| Formula | Space group | Functional | Remark | Calculated direct–fundamental quasiparticle gap difference (G₀W₀, electron–hole interaction neglected) [eV] |
|---|---|---|---|---|
| Li5AuO4 | C2/m | G₀W₀@r2SCAN | - | 0.04 |
| Y2O2(CN2) (yttrium dioxymonocyanamide) | P-3m1 | G₀W₀@r2SCAN | - | 0.03 |
| BaLaMgSbO6 | Pc | G₀W₀@r2SCAN | - | 0.07 |
| zinc-blende AlP | F-43m | G₀W₀@r2SCAN | - | 1.81 |
| LaTiSbO6 | P312 | G₀W₀@r2SCAN | - | 0.16 |
| InAl2As3 | Cc | G₀W₀@r2SCAN | - | 0.00 |
| Cs3TlW2S8 | Pc | G₀W₀@r2SCAN | - | 0.02 |
| Sc2IF5 | P4/mmm | G₀W₀@r2SCAN | - | 0.07 |
| T2-MgAl2C2 | - | G₀W₀@r2SCAN | - | 1.34 |
| TlIn5GaO9F3 | P1 | G₀W₀@r2SCAN | - | 0.06 |
| orthorhombic Pr2SiO4Te | - | G₀W₀@r2SCAN | 4f levels left out | 0.00 |
| H8Si9C4O15F6 | P1 | G₀W₀@r2SCAN | - | 0.00 |
| AgMg2GaSe4 | Pmn21 | G₀W₀@r2SCAN | - | 0.00 |
| Hf5Sn7O24 | Pmmm | G₀W₀@r2SCAN | - | 0.00 |
| CsRbC2O4 | Pnma | G₀W₀@r2SCAN | - | 0.04 |
| Na3O(N3) | P4/mbm | G₀W₀@r2SCAN | - | 0.13 |
| LiIn5Se8 | F-43m | G₀W₀@r2SCAN | - | 0.05 |
| ZnBe4Se5 | P21 | G₀W₀@r2SCAN | - | 0.31 |
| tetragonal zircon BiVO4 | I41/amd | G₀W₀@r2SCAN | - | 0.00 |
| Ac2MgHfS6 | P21/c | G₀W₀@r2SCAN | - | 0.17 |
| BaCdSiSe4 | Ama2 | G₀W₀@r2SCAN | - | 0.00 |
| Ti3SnO8 | P2 | G₀W₀@r2SCAN | - | 0.20 |
| MgGa2SiP4 | I-42m | G₀W₀@r2SCAN | - | 0.00 |
| DyICl2 | C2/m | G₀W₀@r2SCAN | 4f levels left out | 0.20 |
| Na5NdO4 | Immm | G₀W₀@r2SCAN | 4f levels left out | 0.03 |
| LiMgCdGaO4 | Pc | G₀W₀@r2SCAN | - | 0.03 |
| RaBa3SrO(O2)4 | P4/nmm | G₀W₀@r2SCAN | - | 0.00 |
| Na2Ba4O5 | R-3m | G₀W₀@r2SCAN | - | 0.06 |
| KCuO2 | Cmcm | G₀W₀@r2SCAN | - | 0.41 |
| BaTm2Se4 | Pnma | G₀W₀@r2SCAN | 4f levels left out | 0.00 |
| CaCN2 | R-3m | G₀W₀@r2SCAN | - | 0.70 |
| inverse spinel cadmium orthostannate | Imma | G₀W₀@r2SCAN | - | 0.04 |